{"compound": "atomic Ti adsorbed on the Si-terminated surface of (110)-oriented C49 TiSi2", "system": "surface atoms displaced to the lowest-energy structure found in the as-cut cell", "method": "RPBE", "remark": "the same calculation in r2SCAN missed its lab check on pure metals' adatoms; its lowest form is Si vacancy plus Ti on Si's site plus 2 × Si adatom; a lower path may exist; a lower form of the defect may exist; may not be converged with the cell's size; uses lower magnetic states in which it wasn't relaxed; this form of the face wouldn't be stable in equilibrium", "migration barrier counted from the lowest metastable state on its path (across [001]) [eV]": 2.03, "saddle-point energy relative to the unreconstructed defect (across [001]) [eV]": 1.82}